First-principles data

bare Cu(100) substrate, ordered monolayer of the carboxylic acid C13H10O2 (R-COOH → RCOO* + ½ H2, R = biphenyl-4-yl), grafting density 3.94 molecules/nm², 2 per simulation cell | r²SCAN+rVV10 on rev-vdW-DF2 geometries (remark: not checked against measurements) | reaction energy per molecule relative to the uncoated surface and gas-phase molecules (negative = favorable) -1.90 eV | φ (uncoated substrate) 4.67 eV
wurtzite ZnO, clean (10-10) surface, ordered monolayer of the amine C10H6F17N (R-NH2 → RNH2*, R = 1H,1H,2H,2H-perfluorodecyl), grafting density 1.99 molecules/nm², 1 per simulation cell | rev-vdW-DF2 (remark: not checked against measurements) | reaction energy per molecule relative to the uncoated surface and gas-phase molecules (negative = favorable) -2.20 eV | area-normalised energy of reaction between the uncoated substrate and the vapour (negative when exothermic) -4.4 eV/nm²
bare α-Al2O3(1-102), ordered monolayer of the carboxylic acid C11H5F17O2 (R-COOH → RCOO* + H*, R = 1H,1H,2H,2H-perfluorodecyl, H* on a surface anion), 2.74 molecules per nm², 2 per cell | r²SCAN+rVV10 on rev-vdW-DF2 geometries (remark: not checked against measurements) | reaction energy per molecule relative to the uncoated surface and gas-phase molecules (negative = favorable) -4.08 eV
bare tetragonal SrTiO3(001), TiO2-ended, ordered monolayer of C6H6O (R-OH → RO* + H*, R = phenyl, H* on a surface anion), 3.3 molecules per nm², 1 per cell | r²SCAN+rVV10 on rev-vdW-DF2 geometries (remark: not checked against measurements) | reaction energy per molecule relative to the uncoated surface and gas-phase molecules (negative = favorable) -1.94 eV
bare Al(111) substrate, ordered monolayer of the carboxylic acid C19H38O2 (R-COOH → RCOO* + ½ H2, R = octadecyl), grafting density 4.15 molecules/nm², 2 per simulation cell | optB88-vdW on rev-vdW-DF2 geometries (remark: not checked against measurements; a thicker slab binds a little more weakly) | reaction energy per molecule relative to the uncoated surface and gas-phase molecules (negative = favorable) -4.03 eV
uncoated MgO(100) substrate, ordered monolayer of the amine C18H39N (R-NH2 → RNH2*, R = octadecyl), grafting density 3.79 molecules/nm², 1 per simulation cell | BEEF-vdW on rev-vdW-DF2 geometries (remark: not checked against measurements) | reaction energy per molecule relative to the uncoated surface and gas-phase molecules (negative = favorable) -1.51 eV
bare Ag(111) substrate, ordered monolayer of the sulfonic acid C18H38O3S (R-SO3H → RSO3* + ½ H2, R = octadecyl), grafting density 4.63 molecules/nm², 1 per simulation cell | optB88-vdW on rev-vdW-DF2 geometries (remark: not checked against measurements) | reaction energy per molecule relative to the uncoated surface and gas-phase molecules (negative = favorable) -3.04 eV
bare monoclinic WO3(001) substrate, ordered monolayer of the carboxylic acid C8H8O2 (R-COOH → RCOO* + H*, R = benzyl, H* on a surface anion), grafting density 3.69 molecules/nm², 2 per simulation cell | BEEF-vdW on rev-vdW-DF2 geometries (remark: not checked against measurements; protons moved, so the layer isn't quite the equation's product) | reaction energy per molecule relative to the uncoated surface and gas-phase molecules (negative = favorable) -1.16 eV
hexagonal La2O3, clean (0001) surface, ordered monolayer of the thiol C8H18S (R-SH → RS* + H*, R = octyl, H* on a surface anion), grafting density 2.99 molecules/nm², 2 per simulation cell | optB88-vdW on rev-vdW-DF2 geometries (remark: not checked against measurements; includes a rearrangement of the surface) | reaction energy per molecule relative to the uncoated surface and gas-phase molecules (negative = favorable) -1.88 eV
bare Ga2O3(010) in its β phase, ordered monolayer of the sulfonic acid C18H38O3S (R-SO3H → RSO3* + H*, R = octadecyl, H* on a surface anion), grafting density 1.46 molecules/nm², 1 per simulation cell | BEEF-vdW on rev-vdW-DF2 geometries (remark: not checked against measurements; the uncoated surface has a lower, rebuilt form) | reaction energy per molecule relative to the uncoated surface and gas-phase molecules (negative = favorable) -4.21 eV
bare SnO2(110) in the rutile structure, ordered monolayer of the thiol C6HF5S (R-SH → RS* + H*, R = pentafluorophenyl, H* on a surface anion), grafting density 2.33 molecules/nm², 1 per simulation cell | rev-vdW-DF2 (remark: not checked against measurements; sensitive to the slab's thickness) | reaction energy per molecule relative to the uncoated surface and gas-phase molecules (negative = favorable) -2.19 eV | area-normalised energy of reaction between the uncoated substrate and the vapour (negative when exothermic) -5.1 eV/nm²
bare GaN(10-10), ordered monolayer of the carboxylic acid C8H8O2 (R-COOH → RCOO* + H*, R = benzyl, H* on a surface anion), 4.06 molecules per nm², 2 per cell | r²SCAN+rVV10 on rev-vdW-DF2 geometries (remark: not checked against measurements) | reaction energy per molecule relative to the uncoated surface and gas-phase molecules (negative = favorable) -3.80 eV
bare Ir(111) substrate, ordered monolayer of the phosphonic acid C10H6F17O3P (R-PO(OH)2 → RPO3H* + ½ H2, R = 1H,1H,2H,2H-perfluorodecyl), grafting density 2.62 molecules/nm², 1 per simulation cell | r²SCAN+rVV10 on rev-vdW-DF2 geometries (remark: not checked against measurements; a thicker slab probably binds a little more strongly) | reaction energy per molecule relative to the uncoated surface and gas-phase molecules (negative = favorable) -2.02 eV
bare Mo(110), ordered monolayer of the thiol C7H8S (R-SH → RS* + ½ H2, R = benzyl), 4.77 molecules per nm², 2 per cell | r²SCAN+rVV10 on rev-vdW-DF2 geometries (remark: not checked against measurements) | reaction energy per molecule relative to the uncoated surface and gas-phase molecules (negative = favorable) -2.97 eV | φ (uncoated substrate) 4.77 eV
bare Rh(111) substrate, ordered monolayer of the carboxylic acid C3H6O2 (R-COOH → RCOO* + ½ H2, R = ethyl), grafting density 5.36 molecules/nm², 1 per simulation cell | rev-vdW-DF2 (remark: not checked against measurements) | reaction energy per molecule relative to the uncoated surface and gas-phase molecules (negative = favorable) -1.00 eV | area-normalised energy of reaction between the uncoated substrate and the vapour (negative when exothermic) -5.4 eV/nm² | φ (uncoated substrate) 5.46 eV
uncoated AlN(10-10) substrate, ordered monolayer of the carboxylic acid C7H5F9O2 (R-COOH → RCOO* + H*, R = 1H,1H,2H,2H-perfluorohexyl, H* on a surface anion), grafting density 2.59 molecules/nm², 2 per simulation cell | r²SCAN+rVV10 on rev-vdW-DF2 geometries (remark: not checked against measurements) | reaction energy per molecule relative to the uncoated surface and gas-phase molecules (negative = favorable) -5.38 eV
bare GeO2(110) in the rutile structure, ordered monolayer of the thiol C8H18S (R-SH → RS* + H*, R = octyl, H* on a surface anion), grafting density 4.2 molecules/nm², 3 per simulation cell | rev-vdW-DF2 (remark: not checked against measurements; sensitive to the slab's thickness; not every molecule is bonded to the surface; protons moved, so the layer isn't quite the equation's product) | reaction energy per molecule relative to the uncoated surface and gas-phase molecules (negative = favorable) -1.72 eV | area-normalised energy of reaction between the uncoated substrate and the vapour (negative when exothermic) -7.2 eV/nm²
bare Ti(0001) substrate, ordered monolayer of the carboxylic acid C5H10O2 (R-COOH → RCOO* + ½ H2, R = butyl), grafting density 5.39 molecules/nm², 2 per simulation cell | rev-vdW-DF2 (remark: not checked against measurements; r2SCAN+rVV10's magnetism here may be an artefact; a carboxylate has bent over, and binds through its carbon too; without spin, though the layer may be magnetic) | reaction energy per molecule relative to the uncoated surface and gas-phase molecules (negative = favorable) -4.77 eV | area-normalised energy of reaction between the uncoated substrate and the vapour (negative when exothermic) -25.7 eV/nm²
bare Ru(10-10), ordered monolayer of the phosphonic acid C12H27O3P (R-PO(OH)2 → RPO3H* + ½ H2, R = dodecyl), 3.49 molecules per nm², 2 per cell | r²SCAN+rVV10 on rev-vdW-DF2 geometries (remark: not checked against measurements) | reaction energy per molecule relative to the uncoated surface and gas-phase molecules (negative = favorable) -3.47 eV | φ (uncoated substrate) 4.83 eV
uncoated TiN(100) substrate, ordered monolayer of the carboxylic acid C7HF5O2 (R-COOH → RCOO* + ½ H2, R = pentafluorophenyl), grafting density 3.74 molecules/nm², 2 per simulation cell | rev-vdW-DF2 (remark: not checked against measurements) | reaction energy per molecule relative to the uncoated surface and gas-phase molecules (negative = favorable) -2.75 eV | area-normalised energy of reaction between the uncoated substrate and the vapour (negative when exothermic) -10.3 eV/nm² | φ (uncoated substrate) 3.19 eV
uncoated RuO2(110) substrate, ordered monolayer of the sulfonic acid C12H26O3S (R-SO3H → RSO3* + H*, R = dodecyl, H* on a surface anion), grafting density 3.4 molecules/nm², 2 per simulation cell | rev-vdW-DF2 (remark: not checked against measurements; r2SCAN+rVV10's magnetism here may be an artefact; without spin, though the layer may be magnetic) | reaction energy per molecule relative to the uncoated surface and gas-phase molecules (negative = favorable) -3.43 eV | area-normalised energy of reaction between the uncoated substrate and the vapour (negative when exothermic) -11.7 eV/nm²
bare Ni(111), ordered monolayer of the carboxylic acid C12H24O2 (R-COOH → RCOO* + ½ H2, R = undecyl), 3.85 molecules per nm², 1 per cell | optB88-vdW on rev-vdW-DF2 geometries (remark: not checked against measurements) | reaction energy per molecule relative to the uncoated surface and gas-phase molecules (negative = favorable) -2.18 eV
pristine tetragonal W2N (001), isostructural with β-Mo2N, ordered monolayer of the thiol C8H18S (R-SH → RS* + ½ H2, R = octyl), grafting density 3.64 molecules/nm², 2 per simulation cell | rev-vdW-DF2 (remark: not checked against measurements; the uncoated surface has a lower, rebuilt form) | reaction energy per molecule relative to the uncoated surface and gas-phase molecules (negative = favorable) -2.81 eV | area-normalised energy of reaction between the uncoated substrate and the vapour (negative when exothermic) -10.2 eV/nm²
uncoated NiAl(110) substrate, ordered monolayer of the phosphonic acid C10H6F17O3P (R-PO(OH)2 → RPO3H* + ½ H2, R = 1H,1H,2H,2H-perfluorodecyl), grafting density 2.47 molecules/nm², 2 per simulation cell | BEEF-vdW on rev-vdW-DF2 geometries (remark: not checked against measurements) | reaction energy per molecule relative to the uncoated surface and gas-phase molecules (negative = favorable) -2.74 eV | φ (uncoated substrate) 4.88 eV
bare WC(0001), ending in W, ordered monolayer of the phosphonic acid C12H27O3P (R-PO(OH)2 → RPO3H* + ½ H2, R = dodecyl), grafting density 4.55 molecules/nm², 1 per simulation cell | BEEF-vdW on rev-vdW-DF2 geometries (remark: not checked against measurements) | reaction energy per molecule relative to the uncoated surface and gas-phase molecules (negative = favorable) -3.09 eV | φ (uncoated substrate) 5.09 eV
bare CoSi2(111), ending in a Si-Co-Si trilayer, ordered monolayer of the thiol C18H38S (R-SH → RS* + ½ H2, R = octadecyl), grafting density 4.1 molecules/nm², 2 per simulation cell | BEEF-vdW on rev-vdW-DF2 geometries (remark: not checked against measurements) | reaction energy per molecule relative to the uncoated surface and gas-phase molecules (negative = favorable) -2.27 eV | φ (uncoated substrate) 5.37 eV
bare monoclinic HfO2(-111), ordered monolayer of the phosphonic acid C6H2F5O3P (R-PO(OH)2 → RPO3H* + H*, R = pentafluorophenyl, H* on a surface anion), 3.44 molecules per nm², 3 per cell | BEEF-vdW on rev-vdW-DF2 geometries (remark: not checked against measurements) | reaction energy per molecule relative to the uncoated surface and gas-phase molecules (negative = favorable) -2.92 eV
bare Au(111) substrate, ordered monolayer of the amine C10H6F17N (R-NH2 → RNH2*, R = 1H,1H,2H,2H-perfluorodecyl), grafting density 2.29 molecules/nm², 1 per simulation cell | r²SCAN+rVV10 on rev-vdW-DF2 geometries (remark: not checked against measurements; without the herringbone reconstruction) | reaction energy per molecule relative to the uncoated surface and gas-phase molecules (negative = favorable) -1.65 eV | φ (uncoated substrate) 5.28 eV
uncoated TiC(100) substrate, ordered monolayer of the carboxylic acid C13H26O2 (R-COOH → RCOO* + ½ H2, R = dodecyl), grafting density 3.57 molecules/nm², 1 per simulation cell | r²SCAN+rVV10 on rev-vdW-DF2 geometries (remark: not checked against measurements) | reaction energy per molecule relative to the uncoated surface and gas-phase molecules (negative = favorable) -2.02 eV | φ (uncoated substrate) 4.56 eV
bare rutile TiO2(110), ordered monolayer of the phosphonic acid C11H26NO3P (R-PO(OH)2 → RPO3H* + H*, R = 11-aminoundecyl, H* on a surface anion), 2.61 molecules per nm², 1 per cell | optB88-vdW on rev-vdW-DF2 geometries (remark: not checked against measurements; sensitive to the slab's thickness) | reaction energy per molecule relative to the uncoated surface and gas-phase molecules (negative = favorable) -4.01 eV
4H-SiC (0001) bearing a single OH on each uppermost Si atom, ordered monolayer of the silanetriol C2H8O3Si (O-H* + R-Si(OH)3 → O-Si(OH)2R* + H2O, R = ethyl), grafting density 3.49 molecules/nm², 2 per simulation cell | BEEF-vdW on rev-vdW-DF2 geometries (remark: not checked against measurements; on the hexagonally stacked one of this polytype's two terraces; the silanes aren't cross-linked) | reaction energy per molecule relative to the uncoated surface and gas-phase molecules (negative = favorable) -0.23 eV
bare Re(0001) substrate, ordered monolayer of the amine C8H19N (R-NH2 → RNH2*, R = octyl), grafting density 5.08 molecules/nm², 1 per simulation cell | BEEF-vdW on rev-vdW-DF2 geometries (remark: not checked against measurements) | reaction energy per molecule relative to the uncoated surface and gas-phase molecules (negative = favorable) -0.97 eV | φ (uncoated substrate) 5.22 eV